{"formula": "orthorhombic ZrSc3N4", "sg": "Cmmm, orthorhombic", "case": "neutral zirconium vacancy (VZr), pure-element reservoirs, 32-atom supercell", "xc": "DFT-r2SCAN", "energy of formation [eV]": 5.38}
{"formula": "monoclinic TiZr2S4Se2", "sg": "Cm, monoclinic", "case": "neutral sulfur vacancy (VS) (site 4 of 4), pure-element reservoirs, 36-atom supercell", "xc": "HSE06+D3(BJ)", "remark": "doubtful: it includes the strain energy of another functional's geometry", "energy of formation [eV]": 3.42}
{"formula": "orthorhombic ordered HgS0.25Se0.75", "sg": "Pmm2, orthorhombic", "case": "neutral selenium-on-sulfur antisite defect (SeS), pure-element reservoirs, 32-atom supercell", "xc": "MS0", "remark": "doubtful: it includes the strain energy of another functional's geometry", "energy of formation [eV]": -0.19}
{"formula": "tetragonal BiBa2", "sg": "I4/mmm, tetragonal", "case": "neutral barium vacancy (VBa) (8-fold site), supercell of 30 atoms, under bismuth-rich conditions", "xc": "rev-vdW-DF2", "remark": "doubtful: it includes the strain energy of another functional's geometry", "energy of formation [eV]": -0.84}